gaseous SF4Cl (name: chlorotetrafluorosulfur) was studied in ωB97M-V without VV10//ωB97X-D3(BJ), where its dipole moment μ equals 0.23 D.
Chlorine trapped by the tantalum vacancy in hexagonal TaN (tantalum(III) nitride) [P-62m, no. 189] (energetically most favorable Ta site, Cl adjacent to 1 Ta and 6 N) was studied in r2SCAN+rVV10 on rescaled r2SCAN geometries (remark: not checked against measurements; the small cell strains the interstitial, raising its energy; includes the vacancy's move to another kind of site), where its Eb of interstitial Cl to the vacancy (no ZPE, Eb > 0 for attraction) equals 3.79 eV and its Eb(Cl–vacancy) for interstitial Cl (positive = bound, incl. r²SCAN ZPE) equals 3.81 eV.